Calculated properties

| crystal | symmetry | system | functional | result |
|---|---|---|---|---|
| Ir6 Mo1 Ta5 | Pm | - | PBEsol | mean density of states in a window of roughly ±0.4 eV centred on EF 0.714 states/eV per atom; excess enthalpy over a mechanical mixture of Pmma MoIr and Pmma TaIr -6.242 meV/atom |
| Al1 Cu3 Ti4 | P4mm | Ti-site Mo (site 2 of 4), on 1 of 16 sublattice sites | r2SCAN | mean density of states in a window of roughly ±0.4 eV centred on EF 0.585 states/eV per atom |
| Sn1 Ti1 Zr1 | P4/nmm | Zr-site Ta, on 1 of 8 sublattice sites | HSEsol | mean density of states in a window of roughly ±0.4 eV centred on EF 0.665 states/eV per atom |
| Au1 N2 Si1 Ti4 | P-6m2 | - | PBEsol | mean density of states in a window of roughly ±0.4 eV centred on EF 0.497 states/eV per atom |
| Cu1 Ni6 Ru1 | P4/mmm | neutral Ni-on-Ru antisite, 32-site supercell | vdW-DF2 | mean density of states in a window of roughly ±0.4 eV centred on EF 1.510 states/eV per atom; spin polarization around the Fermi energy -16.81 %; net spin magnetization integrated over the cell 8.056 μB; highest spin moment of any atom 0.575 μB |
| CsUCuS3 | Cmcm | Cd substituting for Cu, 25% Cd | PBEsol | mean density of states in a window of roughly ±0.4 eV centred on EF 1.021 states/eV per atom; spin polarization around the Fermi energy 97.31 %; net spin magnetization integrated over the cell 9 μB; highest spin moment of any atom 1.923 μB |
| Bi2 O2 Te1 | I4/mmm | - | AM05 | mean density of states in a window of roughly ±0.4 eV centred on EF 0.071 states/eV per atom |
| C3 Si4 Sn1 | Cm | - | PBEsol | mean density of states in a window of roughly ±0.4 eV centred on EF 0.138 states/eV per atom |